Calculated properties

Formula; Symmetry; System; Method; Remark; Result
Ta2GaC MAX phase; P63/mmc; -; DFT (r2SCAN); -; "electron-phonon interaction constant λel-ph 0.44; Σλ_ν/λ for the three lowest phonon branches (ν = 1–3) 19 %; superconducting Tc 0.69 K; anisotropic Tc 0.74 K; Tc (McMillan) 0.80 K; Allen–Dynes Tc 0.81 K"
CsCa(NO₂)₃; No. 146; -; DFT (r2SCAN); -; "1D u_rms(Cs) at 298 K 0.144 Å; 1D u_rms(Ca) at 298 K 0.114 Å; 1D u_rms(N) at 298 K 0.148 Å; 1D u_rms(O) at 298 K 0.166 Å"
ferruccite (sodium tetrafluoroborate); -; hole transport; r2SCAN + spin-orbit coupling; The holes are so heavy that they may hop rather than move in bands, which the calculation assumes; "900 K Seebeck coefficient when doped to 1e+18 carriers per cubic centimeter 923 μV/K; 900 K Seebeck coefficient when doped to 1e+19 carriers per cubic centimeter 725 μV/K; 900 K Seebeck coefficient when doped to 1e+20 carriers per cubic centimeter 526 μV/K; 900 K Seebeck coefficient when doped to 1e+21 carriers per cubic centimeter 328 μV/K"
InHf₃F₁₅; No. 167; -; DFT (r2SCAN); -; "square root of the c-axis mean-square displacement (MSD) of In at 298 K 0.074 Å; rms vibrational amplitude of indium in a direction perpendicular to c at 298 K 0.067 Å; square root of the c-axis mean-square displacement (MSD) of Hf at 298 K 0.055 Å; rms vibrational amplitude of hafnium in a direction perpendicular to c at 298 K 0.062 Å; square root of the c-axis mean-square displacement (MSD) of F at 298 K 0.105 Å; rms vibrational amplitude of fluorine in a direction perpendicular to c at 298 K 0.109 Å"
Bi2AsS2; C2/m; -; r2SCAN + spin-orbit coupling; The undoped crystal's own electrons and holes change the coefficient by 10 μV/K or more up to 10¹⁹ per cm³ at 300 K, up to 10¹⁹ at 600 K and up to 10²⁰ at 900 K, and the second set's often at heavier doping and lower temperature too. Those values, of which some even have their sign reversed, hang on the gap, and on giving electrons and holes the same relaxation time. r2SCAN usually makes a gap too narrow. HSE06 gives these bands a gap of 0.12 eV; "lowest principal conductivity over scattering time at 300 K without doping 0.22 ×10¹⁸ per Ω m s; lowest principal conductivity over scattering time at 600 K without doping 0.72 ×10¹⁸ per Ω m s; lowest principal conductivity over scattering time at 900 K without doping 1.2 ×10¹⁸ per Ω m s"
KNaMnO2; Cccm; at 300 K; r2SCAN+U; -; "median free path of the heat carriers 3.8 nm; median phonon group velocity (heat-carrying modes) 2.5 km s⁻¹; median relaxation time of heat-carrying phonons 1.6 ps"
KZnBe₃F₉; No. 188; -; DFT (r2SCAN); -; "Be–F nearest-neighbor distance 1.53 Å; Zn–F nearest-neighbor distance 2.02 Å; K–F nearest-neighbor distance 2.71 Å"
BaAuAs; No. 194; -; r2SCAN+rVV10; may be too low, without LO-TO splitting; maximum phonon wavenumber 196 cm⁻¹